monoclinic intermetallic CuAl in C2/m, monoclinic, atomic site-swapping disorder, long-range order parameter 0.50, where 1 is ordered and 0 random by LDA on PBEsol geometries (remark: not fully relaxed) -> g(EF), electronic density of states per atom at the Fermi level 0.26 states/(eV atom), excess energy per atom over the defect-free crystal 0.133 eV per atom
cubic BAs, W_i center by G0W0@r2SCAN + r2SCAN relaxation energies (remark: a lower state may be missing; spin-orbit coupling matters here, and is left out; less sure for a partly filled d or f shell; a charge may not be stable; not converged with the cell's size; not checked against measurements) -> (2+/+) defect level above the top of the valence band 0.16 eV
pristine rutile TiO2(110), etch step CH2F2(g) → CH2F (on 1 O and 1 Ti) + F (on 1 Ti) (CH2F2 breaking its C-F bond), 1.15 nm² cell by r2SCAN+rVV10 (remark: not checked against measurements; sensitive to the slab's thickness) -> adsorption energy before reaction (negative if bound) -0.82 eV, energy change from the separated reactants to the product -2.02 eV
a-InGaZnO4 (6.9 OH/nm²), tetrakis(dimethylamido)hafnium adsorbed, 1.16 nm² cell by optB88-vdW//r2SCAN+rVV10 (remark: not checked against measurements; a lower, reacted state exists; one patch of a glass that a learned potential made; the slab has a lower form) -> adsorption energy for molecular (undissociated) adsorption, negative if favorable -2.82 eV
H–Sn pair (neutral atoms, isolated), lowest electronic state found, classical scattering by the repulsive part of the potential, by centre-of-mass energy by scalar-relativistic LDA (remark: not checked against measurements) -> diffusion cross-section Q⁽¹⁾ at E = 100 eV 1.14 Å², diffusion cross-section Q⁽¹⁾ at E = 300 eV 0.538 Å², diffusion cross-section Q⁽¹⁾ at E = 1000 eV 0.199 Å², diffusion cross-section Q⁽¹⁾ at E = 3000 eV 0.0640 Å²
V_O in amorphous In-Zn-O (In:Zn = 1:5 at. ratio), 150-atom sample no. 4 by DD-PBE0 (remark: a learned potential made the glass; not checked against measurements; corrected for the glass's own relaxation) -> +2/0 transition level depth below the conduction band edge, from the global-minimum site of each charge state -0.20 eV
cubic molybdenum silicide (Mo3Si) in Pm-3n, cubic, O_i diffusion, under 1 bar each of H2O and H2, as if the solution stayed dilute and no compound formed by r2SCAN + harmonic transition-state theory (remark: not checked against measurements) -> log₁₀ of the permeability Φ (atoms m⁻¹ s⁻¹) at 100 °C -30.4, log₁₀ of the permeability Φ (atoms m⁻¹ s⁻¹) at 400 °C -7.7, log₁₀ of the permeability Φ (atoms m⁻¹ s⁻¹) at 800 °C 2.9
gas-phase dissociation CF3C≡CH → CF3 + C2H, parent molecule: 3,3,3-trifluoropropyne by PBE0-D3(BJ)//ωB97X-D3(BJ) (remark: not checked against measurements) -> energy required to break the bond at T = 0 K 5.30 eV
PtAl in P213, free-standing 0.98 nm thick (100) film, 8 atomic layers, both faces Al/Pt-terminated and cut 0.92 Å above the next Al/Pt layer, 300 K, current along the more conductive in-plane <100> axis by PBEsol on rescaled r2SCAN geometries (remark: not checked against measurements) -> ballistic conductance per unit width 5.36 G₀/nm, specific ballistic conductance Gb/A 0.426 ×10¹⁵ S/m², ratio of ballistic conductance per cross-sectional area to that of the bulk 2.04, conductivity relative to bulk at the same constant relaxation time 1.87
elementary step C2H5* + * → CH3CH* + H* on Pt(111) by RPBE//rev-vdW-DF2 -> barrier height from the adsorbed reactant to the transition state 0.87 eV
*CH2N → *HCN + *H on the Al/Rh-terminated RhAl(110) facet by harmonic transition-state theory on r2SCAN+rVV10//rev-vdW-DF2 (remark: the same calculation in rev-vdW-DF2 missed its lab check on barriers) -> decadic logarithm of the forward rate coefficient in s⁻¹ at 200 °C 2.9, decadic logarithm of the forward rate coefficient in s⁻¹ at 300 °C 4.7, decadic logarithm of the forward rate coefficient in s⁻¹ at 400 °C 6.0, log10(k_rev/s⁻¹) at 300 °C, per site at unit coverages 3.9
reaction MoH2(EtCp)2(g) + 4 CH3CH(CH3)OH(g) → Mo(s) + 4 CH3C(CH3)O(g) + 7 C2H4(g) by ωB97M-V with measured sublimation enthalpies (remark: this method missed its lab check) -> reaction enthalpy ΔH at T = 298 K 4.32 eV
free-standing (011) slab of polar orthorhombic (Pca21) HfO2 with 8 cation layers, polar axis c, with 1 × (O added as a peroxide) on each face per 37 Å² cell by LDA on r2SCAN+rVV10 geometries (remark: not checked against measurements; includes the effect of the field from its faces' net charge; it may have no barrier to the lower form; only metastable) -> surface excess energy per unit area relative to the parent crystal and gaseous O2 at 0 K, averaged over both sides 1.844 J/m2, E − E_ref (ref.: bulk monoclinic P21/c with isolated O2 at 0 K) 583.0 meV per cation
three-step thermal Rh ALD (Rh(C2H4)2(acac) → O2 → H2) on Rh(211), doses: 10 Pa for 2 s then 100 Pa for 10 s then 100 Pa for 10 s, with 5 s purges, acac: acetylacetonate by a mean-field microkinetic model on rev-vdW-DF2 (worse than guessing on published processes) (remark: this model missed its lab check; every site acts as a step edge in the model; the model has no sink for the precursor's carbon, so any that stays limits growth; saturation is unsure, as dense layers rebuild the surface; self-limited growth) -> net GPC (Rh, 100 °C) 0.94 atoms/nm², net GPC (Rh, 200 °C) 2.0 atoms/nm², net GPC (Rh, 300 °C) 2.1 atoms/nm², net GPC (Rh, 400 °C) 2.2 atoms/nm²
reaction Al(CH3)(Cp)* → Al(CH3)* + (Cp)* on Al/Sc-terminated Al3Sc(111) by harmonic transition-state theory on rev-vdW-DF2 (remark: this method missed its lab check on barriers) -> decadic logarithm of the forward rate coefficient in s⁻¹ at 200 °C 11.1, decadic logarithm of the forward rate coefficient in s⁻¹ at 300 °C 11.5, decadic logarithm of the forward rate coefficient in s⁻¹ at 400 °C 11.7, log10(k_rev/s⁻¹) at 300 °C, per site at unit coverages 3.3
amorphous oxide with a metal composition of In:Ga:Zn = 2:1:2, Zn atom (bonded to 4 O; 3.70 Å from the defect) at an O vacancy holding one H (charge +1; as H on metal; the missing O was bonded to 3 In and 1 Ga; nearest metals Ga at 1.8 Å, In at 2.4 Å, In at 2.5 Å, In at 2.5 Å and Ga at 3.6 Å) by LAK on r2SCAN geometries (remark: such values missed their lab check; a learned potential made the glass) -> ⁶⁷Zn quadrupole coupling constant (C_Q) -25.6 MHz